AM05 run on SrAgPO4 in I-4 finished: theoretical band gap = 2.35 eV
HISS run on ZrTa3Ga2 in Fmm2 finished: theoretical band gap = 0.00 eV
DFT (LDA) run on As2Ga2In5Sb5 in R3m, at 3 GPa finished: theoretical band gap = 0.00 eV
DFT-HSE06 run on Cu2MoRh in P4/mmm (remark: doubtful: it relaxed to a cell whose proportions differ from the given one's by over 8%) finished: theoretical band gap = 0.00 eV
r²SCAN-L run on HfTi2C2 in Immm finished: theoretical band gap = 0.00 eV
vdW-DF2 run on IrLaP2Ru in I-4m2 finished: theoretical band gap = 0.00 eV
DFT (LDA) run on BLuRu3 in Pm-3m finished: theoretical band gap = 0.00 eV
RS-DDH run on argon (Ar) in Pm-3n, at 3 GPa finished: theoretical band gap = 13.41 eV [experiment: Ar (solid) at ambient pressure: band gap = 14.2 eV (direct)]
B1WC run on Br3INa4 in I-42m finished: theoretical band gap = 4.99 eV
HISS run on Na in Im-3m, -1.5% biaxial strain in the (111) plane finished: theoretical band gap = 0.00 eV [experiment: unstrained Na (bcc, Im-3m): band gap = 0 eV (a metal, no gap)]
DFT-r2SCAN run on Ba3Bi2Ca3H3Sb in R32 finished: theoretical band gap = 1.11 eV
DFT-PBEsol run on A15 niobium-tin in Pm-3n finished: theoretical band gap = 0.00 eV [experiment: band gap = 0 eV (A15, a metal, no gap)]
HSE12 run on NbOsAs in F-43m finished: theoretical band gap = 1.23 eV
DFT-HSE06 run on As2Au2CaLa in P-3m1 finished: theoretical band gap = 0.00 eV
DFT-r2SCAN run on Al2AsGaInSb3 in Cm finished: theoretical band gap = 0.26 eV
WC run on Fe2OsP8Ru in C2/m, -1% uniaxial strain along [001] finished: theoretical band gap = 0.29 eV